DFT results

Formula; System; Theory; Remark; Result
SiH3SiH2 adsorbed on Rh(111) precovered with 9.9 Si per nm²; 1.01 nm² cell; rev-vdW-DF2; this method missed its lab check on clean surfaces; formation energy ΔEf with respect to gaseous SiH4 and H2 -0.89 eV
IrF adsorbed on Ir(211) precovered with 16.4 B per nm²; 1.09 nm² cell; r²SCAN+rVV10//rev-vdW-DF2; the same calculation in rev-vdW-DF2 missed its lab check on clean surfaces; "formation energy, ΔE_form, using solid Ir, HF gas and H2 gas as references -0.99 eV; E_ads − E_ads(clean surface), positive if weaker -0.64 eV"
W(C2H4)F5/W(110); -; r²SCAN+rVV10//rev-vdW-DF2; "the same calculation in rev-vdW-DF2 missed its lab check; a bond is so stretched that an adsorbate may be little more than its pieces"; E_f (vs. W(s), CH4(g), HF(g), H2(g)) -3.76 eV
Al(CH3CH(CH2)CH3)F bound to the mixed Al–Ni termination of NiAl(110); -; r²SCAN+rVV10//rev-vdW-DF2; the same calculation in rev-vdW-DF2 missed its lab check; E_f (vs. Al(s), CH4(g), HF(g), H2(g)) -0.19 eV